First-principles data

When La2Ir3NiP4 in P-4m2 (applied [110]–[001] shear of +1.2%) is calculated with DFT (r2SCAN), the shear component of the stress tensor is 1.069 GPa.